First-principles data

DFT (PBEsol) gives CuReO4 in I-4 a theoretical density of 3.42 g/cm³. In experiments on CuReO4 (phase not stated), the density is 5.7 g/cm³.
DFT (r2SCAN) gives La2AlO3N in I4mm a dimensionless Fröhlich parameter α (electrons) of 1.52, a large electron polaron binding energy of 104.8 meV, a Fröhlich hole–LO-phonon coupling constant α of 2.59, a binding energy of the large hole polaron of 182.5 meV, an ε∞ (polaron model input) of 5.42 and a zero-frequency permittivity ε(0) used in polaron modelling of 32.1.
r2SCAN+rVV10 predicts that Br₂Cs₂I₄U in I4/mmm has a cell volume per atom of 43 Å3/atom.
DFT (PBE) gives Ga₂Pt₄RhSi in Pbam a net magnetization of 0.0 μB/atom.
r2SCAN with spin-orbit coupling gives Al₃AsCu₂Se₄ in I-4m2 a spin splitting at the top of the valence band with the r2SCAN meta-GGA of 0.000 meV, an αR (VBM, r2SCAN) of 0.05 eV Å, a r²SCAN spin-splitting energy ΔE at the CBM of 0.000 meV, an αR (CBM, r2SCAN) of 0.03 eV Å and a valley splitting at the valence band maximum (r2SCAN) of 0.000 meV.
DFT (r2SCAN) predicts that Tb2NiN2 in I4/mmm has a formation enthalpy of -1.5 eV per atom.
r2SCAN+U gives Ca₂MnO₆Ru in P2₁/c a theoretical density of 4.97 g/cm³ and a total density of states (TDOS) at EF of 0.123 per eV per atom.
DFT (r2SCAN) predicts that Rb2Na3TlO4 in P21/m has a first-step weight loss due to O₂ release of 2.4 %.
DFT (r2SCAN) predicts that BaNa₂Se₄V in P-42₁c has a largest atomic magnetic moment of 1.00 Bohr magnetons, a magnetisation μ0M of 0.05 T, a spin polarization ratio at the Fermi energy (absolute value) of 100 % and a ferromagnetic stabilization energy relative to the lowest competing magnetic order of 0.0 meV per magnetic atom.
DFT (r2SCAN) predicts that In₂LiO₆Sb in Pc has a cell volume per atom of 12 Å3/atom.
DFT (PBE) predicts that CNb₂O in R-3m has a shear elastic modulus of 96 GPa and a Young modulus of 254 GPa.
DFT (PBE) predicts that Na4OBr2 in I4/mmm has a theoretical density of 2.84 g/cm³, a ΔE vs. competing phases of 0 meV/atom and a cohesive energy (E_coh) of 2.90 eV per atom.
DFT (r2SCAN) gives As₃CsMn₃Na₂ in P4/nmm a largest atomic magnetic moment of 4.00 Bohr magnetons, a magnetisation μ0M of 0.00 T and a ferromagnetic stabilization energy relative to the lowest competing magnetic order of -421 meV per magnetic atom.
LAK gives Li₄P₂Sr in R-3m a theoretical density of 2.36 g/cm³.
DFT (r2SCAN) predicts that CrH₄Li₂ in Imma has a net magnetization of 0.5 μB/atom.
DFT (r2SCAN) gives CuF₄K in P2₁/m a theoretical density of 3.50 g/cm³ and a cohesive energy (E_coh) of 3.54 eV per atom.
DFT (r2SCAN) gives Cs₃IrO₅ in I4/mcm a formation enthalpy of -1.1 eV per atom.
HSEsol gives Li4BaSrTe4 in P2/m a formation enthalpy of -1.5 eV per atom.
DFT (r2SCAN) predicts that C₃NiY₆ in P-3m1 has a cell volume per atom of 22 Å3/atom.
DFT (r2SCAN) predicts that CoH₅Hf₂ in I4cm has a cell volume per atom of 8 Å3/atom.
hybrid DFT (HSE06) predicts that NaCuSnTe2 in P4/nmm has a computed minimum direct band gap of 0.85 eV.
r2SCAN+U+rVV10 predicts that F₁₈Mn₇ in R-3 has a bipolar splitting of 0.00 eV.
an independent-particle absorption spectrum with spin-orbit coupling (PBE, with HSE06's shift) gives F₂OPb₂ in Pnma (gap: HSE06, wavelength: 589, thickness: 500) a Vd (with SOC) of 19.1.
DFT (r2SCAN) gives niobium (Nb) in Im-3m a theoretical density of 8.57 g/cm³, a ΔE vs. competing phases of 0 meV/atom, a cohesive energy (E_coh) of 6.43 eV per atom and a total density of states (TDOS) at EF of 1.42 per eV per atom. In experiments on Nb (Im-3m), the density is 8.55 g/cm³ (cubic) and the cohesive energy is 7.57 eV per atom.